Computed values

compound & space group & system & method & remark & result \\
\hline
cryolite (trisodium hexafluoroaluminate) & - & 300 K & r²SCAN & - & median mean free path (MFP) of heat-conducting phonons 11 nm; median phonon group velocity (heat-carrying modes) 2.9 km s⁻¹; median τ$_{ph}$ (heat carriers) 2.9 ps \\
ordered MgTe$_{0.75}$S$_{0.25}$ & Pmm2 & - & r²SCAN+rVV10 & without LO-TO splitting & ω$_{max}$(Γ) 325 cm^-1 \\